DFT results

GGA-PBEsol run on KNaTlPO4 (I-4) finished: highest zone-centre vibration of the computed cell = 962.2 cm⁻¹
SevenNet-0 (machine-learned potential) run on Ca4AgAuCu8As6 (I-42m) finished: highest zone-centre vibration of the computed cell = 256.6 cm⁻¹, energy of mixing from Ca2AgCu4As3 and Ca2AuCu4As3 in the P-4m2 structure = -0.424 meV/atom
MACE-MPA-0 (machine-learned potential) run on Sr2AgSbO6 (I4/m) finished: highest zone-centre vibration of the computed cell = 618.0 cm⁻¹
MACE-MPA-0 (machine-learned potential) run on MoW3Au8 (Imm2) finished: highest zone-centre vibration of the computed cell = 164.5 cm⁻¹, energy of mixing from MoAu2 and WAu2 in the Cmcm structure = -3.747 meV/atom
MACE-MPA-0 (machine-learned potential) run on RbKH2I4 (I422) finished: highest zone-centre vibration of the computed cell = 819.3 cm⁻¹, energy of mixing from KHI2 and RbHI2 in the I4/mcm structure = 2.457 meV/atom
r²SCAN run on Ca3Ag3AsP2 (P-6) finished: highest zone-centre vibration of the computed cell = 254.2 cm⁻¹, energy of mixing from CaAgAs and CaAgP in the P-62m structure = 3.397 meV/atom
SevenNet-l3i5+D3(BJ) (machine-learned potential) run on Na3LiC2O6 (P-6m2) finished: highest zone-centre vibration of the computed cell = 1438 cm⁻¹
GGA-PBEsol run on K2SBr3Cl3 (Fmm2) finished: highest zone-centre vibration of the computed cell = 338.0 cm⁻¹, energy of mixing from K2SCl6 and K2SBr6 in the Fm-3m structure = 5.464 meV/atom
MACE-MPA-0 (machine-learned potential) run on CaIrO4 (C2/c) finished: highest zone-centre vibration of the computed cell = 684.8 cm⁻¹
PET-OMAD-S (machine-learned potential) run on Pd4Se (Fdd2) finished: highest zone-centre vibration of the computed cell = 248.1 cm⁻¹
GGA-PBEsol run on Cu3NiSe4 (P-43m) finished: highest zone-centre vibration of the computed cell = 235.3 cm⁻¹, Poisson's ratio (Hill average) = 0.301, longitudinal speed of sound in a polycrystal = 2.752 km/s, transverse speed of sound in a polycrystal = 1.468 km/s, elastic Debye temperature = 183.0 K
PET-OMat-S (machine-learned potential) run on CuBSTe (I2_12_12_1) finished: highest zone-centre vibration of the computed cell = 602.3 cm⁻¹
SevenNet-0 (machine-learned potential) run on CsRbNa2Cd2O4 (C2) finished: highest zone-centre vibration of the computed cell = 424.3 cm⁻¹
PET-OMat-S (machine-learned potential) run on NiIn3AuAg (I4/mmm) finished: highest zone-centre vibration of the computed cell = 182.3 cm⁻¹
PET-OMat-S+D3(BJ) (machine-learned potential) run on ZrW2O8 (P-3m1) finished: highest zone-centre vibration of the computed cell = 1006 cm⁻¹
MACE-MPA-0 (machine-learned potential) run on Cs4Ba2Cl4IBr3 (Amm2) finished: highest zone-centre vibration of the computed cell = 239.9 cm⁻¹